Simulation summary

At the GGA-PBEsol level, Mg2HgTe3 (space group I-4m2) shows a cell volume per atom of 34 Å3/atom.